Simulation summary

Q: What does HSEsol give for the (100) surface of YSeF (P4/nmm) (11.5 Å film)?
A: The calculated smallest direct gap is 2.370 eV.

Q: What does PET-OMat-S (machine-learned potential) give for a Lu atom occupying a Sc lattice site (LuSc) (5-fold site) in Sc5 Te3 (P-31m) (sublattice concentration 1/30)?
A: The substitution energy is 0.0 eV.

Task: estimate the r2SCAN meta-GGA result for a two-dimensional structure of Br2 Sr2 Te1 (R-3m) (layer count 2) (remark: doubtful: the result may owe much to the strain of another method's geometry).
Answer: calculated band gap 3.3 eV

Q: What does HSE06 hybrid DFT give for the (11-20) surface of As1 Hg1 P1 (R3m) (10.2 Å thick film)?
A: The calculated smallest direct gap is 0.604 eV.